First-principles data

Q: What does HSE06 on r2SCAN geometries give for C2/m β-Ga2O3 with 8.33% Ta-for-Ga substitution (3.2×10²¹ dopants per cm³) (neutral dopant in a periodic supercell, site coordinated by 6 O, undoped r2SCAN lattice parameters, without SOC) (remark: not checked against measurements; dopant states pin the Fermi level, so the carrier count is an estimate)?
A: The calculated mean energy of the majority-spin Ta d level in the gap (above the valence band edge) is 4.05 eV, the calculated bottom of the majority-spin Ta d level in the gap (above the valence band edge) is 3.78 eV, the calculated top of the majority-spin Ta d level in the gap (above the valence band edge) is 4.34 eV, the filling of the majority-spin Ta d level in the gap is 100 % and the share on Ta of the majority-spin Ta d level in the gap is 77 %.